First-principles data

[PBE] Hf3Zr2S10 [C2/m], +1% uniaxial strain along [010]: mh* (harmonic average over directions) = 0.678 m_0